Formula & Symmetry & Case & Theory & Remark & Isotropic ²⁹Si hyperfine coupling a [MHz] & Axial ²⁹Si hyperfine coupling b (A∥ = a + 2b) [MHz] \\
\hline
4H-SiC & P63mc & Cr on Si's site, 4H polytype, charge -1, spin 3/2, on the quasi-cubic site of Si, about Cs symmetry, nucleus: Si with 4 C at 1.86 to 1.90 Å, 3.05 Å from the atom with the most spin, mean of 2 alike & PBEsol on HSE06 geometries & the isotropic part lacks core polarization & -11.1 & -0.79 \\
diamond cubic Si & Fd-3m & vacancy of Si next to interstitial F, charge -1, spin 1, about C3v symmetry, nucleus: Si with 3 Si at 2.33 to 2.36 Å, with the most spin, mean of 3 alike & hybrid DFT (HSE06) & the isotropic part lacks core polarization & -237 & -19.5 \\
zinc-blende Si0.5Ge0.5 & F-43m, cubic & (v_Si–B_Ge) defect complex, an ordered alloy, charge -1, spin 1, about C3v symmetry, nucleus: Si with 4 Ge at 2.40 to 2.42 Å, 2.42 Å from the atom with the most spin, mean of 6 alike & hybrid DFT (HSE06) & the ground state is unsure; the isotropic part lacks core polarization & -15.3 & -3.13 \\
α-quartz SiO2 & P3221 & Sn on Si's site next to interstitial O, charge +1, spin 1/2, about C1 symmetry, nucleus: Si with 4 O at 1.60 to 1.62 Å, 4.33 Å from the atom with the most spin & DD-PBE0 on HSE06 geometries & the isotropic part lacks core polarization & 0.82 & -0.18 \\